Simulation summary

Formula  Theory  Valence offset (film less substrate) [eV]  Conduction offset (film less substrate) [eV]
In$_2$O$_3$(110) on MgWO$_4$(110)  r2SCAN+rVV10 with HSE06 band edges  0.48  -1.73